scheelite LiYF4
functional: an optimally tuned hybrid (PBE-based)
tuned short-range Hartree–Fock exchange fraction: 44.8 %
quadratic spread of the Wannier function used to tune the functional: 0.59 Å²